Calculated properties

When ZnHfN2 [I-42d] is calculated with DFT (r2SCAN), the position of the strongest Raman peak is 622 cm-1, the integrated intensity of the strongest Raman line as a percentage of the total is 40, the Raman scattering efficiency of the most intense mode is 380 ×10⁻⁹ per cm per sr, the total Raman efficiency S$_{tot}$ is 950 ×10⁻⁹ per cm per sr and the ⟨ε$_∞$⟩ is 6.26.